Computed values

H-Ge(110) surface with each top Ge atom singly terminated, etch step (*Ge)(*GeH)GeBr2 → the surface without it + GeBr2(g) (GeBr2 leaving; once the site has reacted with 1 HBr), computational cell spanning 1.36 nm² in the surface plane; r2SCAN+rVV10 (remark: its k-points omit Γ, so the gap may be too wide); vacuum-referenced highest occupied eigenvalue of the slab prior to the step -5.38 eV; vacuum-aligned LUMO level of the starting slab -3.95 eV; highest occupied energy level of the slab relative to vacuum after the reaction step and removal of any gaseous product -5.02 eV; position of the slab's lowest empty electronic level after the step and loss of any gaseous product (vacuum level set to zero) -3.61 eV